Relaxed structures from a DFT study of Au on Ga's site at the Ga core of the 30° Shockley partial in GaAs (F-43m)

They can include metastable forms and reference structures, such as a clean host or a free molecule. Learned potentials proposed many of the starting structures, and made any amorphous part.

The defect in the perfect supercell (As288AuGa287, charge -1, net moment 1 μB), relaxed in r2SCAN:
576
Lattice="20.8284 -19.6372 0 20.8284 19.6372 0 0 0 16.0337" pbc="T T T"
As 20.827 -17.183 0
Ga 23.14 -16.366 0.001
As 16.199 -13.904 0.001
As 23.138 -13.912 0.001
Ga 18.513 -13.088 0
Ga 25.452 -13.096 0.001
As 11.57 -10.634 0
As 18.512 -10.634 0
As 25.449 -10.642 0.002
Ga 13.884 -9.816 0
Ga 20.827 -9.818 0
As 13.885 -7.362 0
As 20.828 -7.363 -0.001
As 27.769 -7.371 0.003
Ga 9.255 -6.544 -0.001
Ga 16.199 -6.544 -0.001
Ga 23.145 -6.548 -0.002
As 9.257 -4.09 -0.001
As 16.202 -4.09 -0.001
As 23.15 -4.093 -0.002
Ga 4.624 -3.275 0
Ga 11.571 -3.271 -0.001
Ga 18.517 -3.272 -0.001
As 4.627 -0.821 0
As 11.572 -0.817 -0.001
As 18.517 -0.818 -0.001
As 32.405 -0.814 0.003
As 39.344 -0.817 0
Ga -0.002 -0.002 0.001
Ga 6.941 -0.002 0
Ga 13.887 0.003 -0.001
Ga 20.832 0 -0.001
Ga 34.717 0.008 -0.002
As 27.775 2.449 -0.001
As 6.941 2.451 0
As 13.886 2.456 -0.001
As 20.83 2.455 -0.001
As 34.715 2.464 0.002
Ga 9.256 3.272 0.001
Ga 23.145 3.272 -0.001
Ga 30.088 3.273 -0.001
Ga 37.029 3.278 0.001
As 9.255 5.723 0
As 23.142 5.727 -0.001
As 30.085 5.729 -0.001
Ga 25.456 6.544 -0.001
Ga 32.398 6.548 0
Ga 11.57 6.554 0.002
Ga 18.508 6.554 0
As 25.455 8.999 -0.001
Ga 20.817 9.821 0
Ga 27.768 9.819 -0.001
Ga 13.874 9.86 0.023
As 27.77 12.274 -0.001
Ga 16.156 13.086 0.023
As 23.14 15.544 -0.001
Ga 18.504 16.361 0.003
As 13.865 12.287 0.066
Ga 19.669 -16.365 2.004
As 19.668 -13.91 2.005
As 26.613 -13.911 2.004
Ga 15.041 -13.088 2.005
Ga 21.982 -13.092 2.005
As 15.041 -10.633 2.005
As 21.981 -10.638 2.005
As 28.928 -10.638 2.003
Ga 10.412 -9.817 2.004
Ga 17.355 -9.816 2.004
Ga 24.296 -9.821 2.005
As 10.413 -7.362 2.003
As 17.356 -7.362 2.004
As 24.295 -7.366 2.005
As 31.252 -7.365 2.002
Ga 26.613 -6.553 2.001
Ga 33.58 -6.563 2.044
Ga 12.727 -6.544 2.003
Ga 19.671 -6.545 2.003
As 5.785 -4.092 2.004
As 12.729 -4.09 2.004
As 19.675 -4.091 2.003
As 26.628 -4.097 1.999
As 33.56 -4.1 2.002
Ga 8.098 -3.273 2.004
Ga 15.044 -3.271 2.003
Ga 21.992 -3.275 2.002
Ga 28.955 -3.292 1.983
Ga 35.869 -3.278 1.999
As 1.158 -0.819 2.005
As 8.1 -0.819 2.004
As 15.044 -0.817 2.003
As 21.99 -0.819 2.003
As 28.938 -0.83 1.999
As 35.871 -0.819 2.003
Ga 3.47 -0.001 2.005
Ga 10.414 0 2.004
Ga 17.359 0.002 2.002
Ga 24.307 -0.004 2.001
Ga 31.248 0.004 2.001
Ga 38.183 -0.002 2.002
As 3.471 2.454 2.004
As 10.415 2.453 2.005
As 17.357 2.456 2.001
As 24.302 2.452 2.003
As 31.243 2.46 2.005
As 38.184 2.455 2.004
Ga 5.785 3.272 2.004
Ga 12.729 3.274 2.005
Ga 19.672 3.275 2.003
Ga 26.618 3.269 2.002
Ga 33.557 3.277 2.005
As 12.729 5.725 2.004
As 19.669 5.729 2.002
As 26.614 5.725 2.003
As 33.555 5.732 2.005
Ga 8.1 6.547 2.002
Ga 15.045 6.543 2.011
Ga 21.983 6.546 2.003
Ga 28.927 6.546 2.003
As 15.042 8.989 2.011
As 21.982 9 2.002
As 28.926 9.001 2.003
Ga 10.418 9.821 1.999
Ga 17.349 9.823 2.009
Ga 24.296 9.817 2.003
As 17.366 12.276 2.011
As 24.297 12.272 2.002
Ga 19.673 13.088 2.011
Ga 26.61 13.091 2.003
As 19.673 15.545 2.005
Ga 21.983 16.363 2.005
As 20.827 -17.183 4.008
Ga 23.141 -16.365 4.008
As 16.197 -13.909 4.008
As 23.141 -13.91 4.008
Ga 18.511 -13.091 4.008
Ga 25.456 -13.092 4.008
As 11.569 -10.634 4.008
As 18.511 -10.636 4.009
As 25.456 -10.638 4.008
Ga 13.883 -9.816 4.008
Ga 20.825 -9.819 4.009
Ga 27.773 -9.82 4.006
As 13.884 -7.362 4.008
As 20.826 -7.364 4.008
As 27.77 -7.366 4.006
Ga 30.091 -6.554 3.999
Ga 9.255 -6.545 4.008
Ga 16.198 -6.544 4.008
Ga 23.141 -6.547 4.008
As 9.257 -4.091 4.008
As 16.202 -4.09 4.008
As 23.149 -4.092 4.006
As 30.093 -4.097 4.004
As 37.028 -4.093 4.007
Ga 4.628 -3.273 4.009
Ga 11.572 -3.272 4.008
Ga 18.518 -3.272 4.007
Ga 25.469 -3.278 4.003
Ga 32.408 -3.276 3.999
As 4.629 -0.819 4.009
As 11.572 -0.819 4.008
As 18.517 -0.818 4.007
As 25.462 -0.822 4.006
As 32.4 -0.818 4.006
As 39.341 -0.82 4.008
Ga 6.943 0.001 4.008
Ga 13.887 0 4.008
Ga 20.833 -0.001 4.007
Ga 27.78 -0.009 4.003
Ga 34.714 -0.002 4.006
As 27.774 2.449 4.006
As 6.943 2.455 4.008
As 13.887 2.453 4.008
As 20.83 2.454 4.007
As 34.713 2.455 4.008
Ga 9.258 3.275 4.008
Ga 16.203 3.268 4.01
Ga 23.145 3.271 4.007
Ga 30.085 3.275 4.008
Ga 37.026 3.272 4.008
As 9.258 5.728 4.008
As 16.204 5.718 4.012
As 23.142 5.726 4.007
As 30.083 5.73 4.008
Ga 11.574 6.548 4.008
Ga 18.515 6.545 4.01
Ga 25.457 6.543 4.008
Ga 32.397 6.549 4.009
As 11.573 9 4.007
As 18.515 8.999 4.009
As 25.455 8.999 4.008
Ga 13.891 9.815 4.013
Ga 20.827 9.817 4.01
Ga 27.768 9.819 4.008
As 13.894 12.266 4.042
As 20.837 12.271 4.012
As 27.77 12.274 4.007
Ga 16.204 13.087 4.013
Ga 23.147 13.09 4.01
As 23.144 15.545 4.009
Ga 18.512 16.36 4.008
Ga 20.826 19.635 4.008
Ga 19.669 -16.366 6.012
As 19.669 -13.91 6.012
As 26.614 -13.91 6.012
Ga 15.04 -13.09 6.012
Ga 21.983 -13.092 6.012
As 15.039 -10.635 6.012
As 21.983 -10.637 6.012
As 28.929 -10.636 6.012
Ga 10.411 -9.816 6.012
Ga 17.354 -9.817 6.012
Ga 24.299 -9.82 6.012
As 10.412 -7.362 6.012
As 17.354 -7.363 6.012
As 24.298 -7.365 6.011
As 31.241 -7.364 6.01
Ga 12.727 -6.544 6.012
Ga 19.669 -6.545 6.012
Ga 26.616 -6.55 6.01
Ga 33.559 -6.548 6.013
As 5.787 -4.091 6.013
As 12.729 -4.09 6.012
As 19.675 -4.09 6.012
As 26.62 -4.094 6.011
As 33.556 -4.091 6.01
Ga 8.1 -3.272 6.012
Ga 15.044 -3.272 6.012
Ga 21.993 -3.274 6.011
Ga 28.938 -3.28 6.01
Ga 35.871 -3.278 6.012
As 1.157 -0.819 6.012
As 8.101 -0.818 6.012
As 15.045 -0.819 6.012
As 21.989 -0.819 6.012
As 28.932 -0.823 6.011
As 35.87 -0.82 6.012
Ga 3.47 0 6.012
Ga 10.415 0.001 6.012
Ga 17.361 -0.003 6.013
Ga 24.306 -0.004 6.011
Ga 31.246 -0.001 6.01
Ga 38.183 -0.003 6.012
As 17.361 2.449 6.014
As 3.471 2.454 6.012
As 10.415 2.455 6.012
As 24.302 2.452 6.012
As 31.242 2.456 6.011
As 38.184 2.454 6.012
Ga 5.785 3.274 6.012
Ga 12.73 3.274 6.013
Ga 19.674 3.272 6.013
Ga 26.617 3.267 6.012
Ga 33.556 3.273 6.012
As 12.73 5.726 6.013
As 19.673 5.726 6.014
As 26.614 5.724 6.012
As 33.554 5.729 6.012
Ga 8.102 6.548 6.012
Ga 15.046 6.541 6.014
Ga 21.986 6.544 6.013
Ga 28.926 6.548 6.012
As 15.046 8.991 6.015
As 21.986 8.998 6.014
As 28.925 9.003 6.012
Ga 10.419 9.819 6.012
Ga 17.358 9.817 6.014
Ga 24.299 9.817 6.013
As 17.366 12.272 6.015
As 24.305 12.271 6.014
Ga 19.676 13.089 6.014
Ga 26.616 13.091 6.013
As 19.672 15.545 6.013
Ga 21.984 16.362 6.013
As 20.827 -17.183 8.016
Ga 23.141 -16.365 8.016
As 16.197 -13.909 8.016
As 23.141 -13.911 8.016
Ga 18.511 -13.091 8.016
Ga 25.456 -13.092 8.016
As 11.569 -10.634 8.016
As 18.511 -10.636 8.016
As 25.455 -10.638 8.016
Ga 13.883 -9.816 8.016
Ga 20.825 -9.819 8.015
Ga 27.772 -9.82 8.017
As 13.884 -7.362 8.017
As 20.825 -7.364 8.015
As 27.768 -7.366 8.015
Ga 30.088 -6.553 8.019
Ga 9.256 -6.545 8.018
Ga 16.199 -6.544 8.017
Ga 23.14 -6.547 8.014
As 9.257 -4.091 8.017
As 16.202 -4.09 8.017
As 23.149 -4.092 8.017
As 30.091 -4.096 8.016
As 37.028 -4.092 8.017
Ga 4.628 -3.273 8.016
Ga 11.572 -3.272 8.017
Ga 18.518 -3.273 8.017
Ga 25.468 -3.278 8.019
Ga 32.407 -3.274 8.019
As 4.629 -0.819 8.016
As 11.573 -0.819 8.016
As 18.517 -0.819 8.018
As 25.462 -0.822 8.017
As 32.399 -0.816 8.015
As 39.341 -0.82 8.017
Ga 6.943 0.001 8.016
Ga 13.887 0 8.016
Ga 20.833 -0.001 8.017
Ga 27.78 -0.009 8.019
Ga 34.714 -0.001 8.017
As 27.774 2.449 8.017
As 6.943 2.455 8.016
As 13.887 2.453 8.017
As 20.83 2.454 8.018
As 34.712 2.456 8.016
Ga 9.258 3.275 8.016
Ga 16.203 3.27 8.017
Ga 23.146 3.27 8.018
Ga 30.085 3.276 8.014
Ga 37.026 3.273 8.016
As 9.258 5.728 8.017
As 16.202 5.721 8.018
As 23.143 5.725 8.019
As 30.083 5.731 8.015
Ga 11.574 6.548 8.017
Ga 18.514 6.546 8.018
Ga 25.457 6.543 8.018
Ga 32.397 6.549 8.015
As 11.572 9 8.017
As 18.513 9 8.02
As 25.456 8.998 8.018
Ga 13.889 9.816 8.016
Ga 20.827 9.817 8.018
Ga 27.768 9.819 8.018
As 13.892 12.267 7.988
As 20.834 12.272 8.018
As 27.771 12.274 8.019
Ga 16.202 13.088 8.016
Ga 23.145 13.09 8.017
As 23.144 15.545 8.017
Ga 18.512 16.36 8.017
Ga 20.825 19.635 8.016
Ga 19.669 -16.365 10.02
As 19.668 -13.91 10.02
As 26.613 -13.911 10.02
Ga 15.041 -13.088 10.02
Ga 21.982 -13.093 10.02
As 15.041 -10.633 10.02
As 21.98 -10.638 10.019
As 28.927 -10.638 10.021
Ga 10.412 -9.817 10.021
Ga 17.355 -9.816 10.02
Ga 24.295 -9.821 10.019
As 10.413 -7.362 10.021
As 17.356 -7.362 10.021
As 24.292 -7.367 10.017
As 31.246 -7.364 10.017
Ga 26.609 -6.553 10.019
Ga 33.57 -6.556 9.98
Ga 12.727 -6.544 10.021
Ga 19.672 -6.545 10.021
As 5.785 -4.092 10.021
As 12.729 -4.09 10.021
As 19.675 -4.091 10.021
As 26.627 -4.096 10.023
As 33.557 -4.095 10.017
Ga 8.098 -3.273 10.021
Ga 15.044 -3.271 10.021
Ga 21.992 -3.275 10.021
Ga 28.953 -3.291 10.038
Ga 35.868 -3.277 10.025
As 1.158 -0.819 10.02
As 8.1 -0.819 10.02
As 15.045 -0.817 10.021
As 21.99 -0.82 10.022
As 28.937 -0.829 10.023
As 35.87 -0.818 10.021
Ga 3.47 -0.001 10.02
Ga 10.414 0 10.02
Ga 17.359 0.002 10.023
Ga 24.307 -0.004 10.022
Ga 31.247 0.007 10.019
Ga 38.182 -0.001 10.022
As 3.471 2.454 10.02
As 10.415 2.453 10.02
As 17.358 2.456 10.025
As 24.303 2.452 10.022
As 31.242 2.463 10.017
As 38.184 2.455 10.02
Ga 5.785 3.272 10.021
Ga 12.729 3.274 10.02
Ga 19.672 3.274 10.023
Ga 26.618 3.268 10.022
Ga 33.557 3.278 10.019
As 12.728 5.725 10.021
As 19.669 5.728 10.025
As 26.614 5.725 10.022
As 33.555 5.733 10.019
Ga 8.1 6.547 10.022
Ga 15.043 6.547 10.019
Ga 21.984 6.546 10.023
Ga 28.927 6.546 10.021
As 15.038 8.996 10.022
As 21.982 9 10.025
As 28.927 9.001 10.022
Ga 10.416 9.822 10.025
Ga 17.348 9.824 10.022
Ga 24.296 9.817 10.023
As 17.358 12.277 10.022
As 24.297 12.272 10.024
Ga 19.669 13.089 10.019
Ga 26.611 13.091 10.023
As 19.672 15.546 10.021
Ga 21.983 16.363 10.02
As 20.827 -17.183 12.024
Ga 23.14 -16.367 12.024
As 16.199 -13.904 12.024
As 23.138 -13.912 12.024
Ga 18.513 -13.088 12.024
Ga 25.452 -13.096 12.024
As 11.57 -10.634 12.025
As 18.512 -10.634 12.024
As 25.448 -10.642 12.022
Ga 13.884 -9.816 12.025
Ga 20.827 -9.818 12.024
Ga 27.763 -9.824 12.025
As 13.885 -7.362 12.025
As 20.828 -7.363 12.025
As 27.763 -7.371 12.016
Ga 30.099 -6.584 12.048
Ga 9.255 -6.544 12.025
Ga 16.2 -6.544 12.025
Ga 23.145 -6.548 12.025
As 9.257 -4.09 12.025
As 16.202 -4.09 12.025
As 23.15 -4.093 12.025
As 30.121 -4.116 12.034
As 37.026 -4.085 12.03
Ga 4.624 -3.275 12.025
Ga 11.571 -3.271 12.025
Ga 18.517 -3.273 12.025
Ga 25.47 -3.28 12.027
Ga 32.44 -3.273 12.048
As 4.627 -0.821 12.025
As 11.572 -0.817 12.025
As 18.517 -0.818 12.026
As 25.465 -0.823 12.025
As 32.403 -0.808 12.016
As 39.344 -0.816 12.025
Ga -0.002 -0.002 12.023
Ga 6.941 -0.002 12.024
Ga 13.887 0.003 12.025
Ga 20.832 0 12.026
Ga 27.783 -0.009 12.027
Ga 34.716 0.009 12.025
As 27.775 2.449 12.025
As 6.941 2.451 12.025
As 13.886 2.456 12.026
As 20.83 2.454 12.026
As 34.715 2.465 12.022
Ga 9.256 3.272 12.024
Ga 16.199 3.281 12.028
Ga 23.145 3.271 12.026
Ga 30.088 3.273 12.025
Ga 37.029 3.279 12.024
As 9.254 5.722 12.025
As 16.194 5.735 12.031
As 23.142 5.726 12.027
As 30.085 5.729 12.025
Ga 25.456 6.544 12.026
Ga 32.399 6.548 12.025
Ga 11.569 6.552 12.023
Ga 18.508 6.553 12.027
As 11.563 8.998 12.03
As 18.503 9.007 12.03
As 25.455 8.999 12.026
Ga 20.817 9.82 12.027
Ga 27.768 9.819 12.026
Ga 13.868 9.862 12.015
As 13.854 12.295 11.961
As 20.818 12.275 12.031
As 27.77 12.274 12.026
Ga 16.152 13.092 12.015
Ga 23.133 13.089 12.028
As 23.14 15.544 12.026
Ga 18.506 16.362 12.023
Ga 19.679 -16.352 14.029
As 19.674 -13.9 14.029
As 26.595 -13.931 14.029
Ga 15.042 -13.089 14.029
Ga 21.987 -13.087 14.029
As 28.888 -10.683 14.029
As 15.041 -10.634 14.029
As 21.985 -10.634 14.029
Ga 31.189 -9.856 14.03
Ga 10.412 -9.817 14.029
Ga 17.356 -9.817 14.029
Ga 24.3 -9.819 14.029
As 31.219 -7.451 14.019
As 10.413 -7.362 14.029
As 17.356 -7.362 14.029
As 24.301 -7.365 14.029
Ga 26.622 -6.555 14.028
Ga 12.727 -6.544 14.029
Ga 19.672 -6.545 14.029
Au 33.538 -6.532 14.038
As 5.784 -4.091 14.029
As 12.729 -4.09 14.029
As 19.675 -4.091 14.029
As 26.63 -4.098 14.028
As 33.63 -4.039 14.019
Ga 8.098 -3.272 14.029
Ga 15.044 -3.271 14.029
Ga 21.992 -3.275 14.029
Ga 28.956 -3.292 14.027
Ga 35.889 -3.211 14.03
As 1.152 -0.823 14.029
As 8.1 -0.818 14.029
As 15.044 -0.817 14.029
As 21.99 -0.82 14.029
As 28.94 -0.83 14.028
As 35.899 -0.766 14.029
Ga 3.464 -0.008 14.029
Ga 10.414 0.002 14.029
Ga 17.359 0.002 14.029
Ga 24.307 -0.004 14.029
Ga 31.254 -0.003 14.028
Ga 38.204 0.029 14.029
As 3.462 2.445 14.029
As 10.414 2.455 14.029
As 17.357 2.456 14.03
As 24.303 2.452 14.029
As 31.245 2.455 14.029
As 38.197 2.478 14.029
Ga 5.775 3.258 14.029
Ga 12.728 3.28 14.029
Ga 19.671 3.276 14.03
Ga 26.618 3.269 14.029
Ga 33.558 3.276 14.029
As 12.725 5.732 14.03
As 19.668 5.73 14.03
As 26.615 5.725 14.029
As 33.556 5.731 14.029
Ga 8.078 6.517 14.029
Ga 21.982 6.547 14.03
Ga 28.928 6.546 14.029
Ga 15.032 6.576 14.03
As 15.016 9.03 14.033
As 21.98 9.001 14.03
As 28.927 9.001 14.029
Ga 17.332 9.834 14.031
Ga 24.294 9.818 14.03
As 17.318 12.286 14.033
As 24.297 12.272 14.03
Ga 19.637 13.089 14.031
Ga 26.61 13.091 14.03
As 19.663 15.545 14.03
Ga 21.976 16.359 14.03
Ga 27.764 -9.825 16.032
Ga 30.108 -6.585 16.002
As 30.122 -4.117 16.019
As 37.025 -4.088 16.029
Ga 25.47 -3.28 16.029
Ga 32.444 -3.281 16.003
As 25.465 -0.823 16.032
Ga 27.783 -0.009 16.029
Ga 16.199 3.281 16.031
As 16.194 5.735 16.03
As 11.566 9 16.028
As 18.503 9.007 16.031
As 20.818 12.275 16.03
Ga 23.133 13.089 16.032
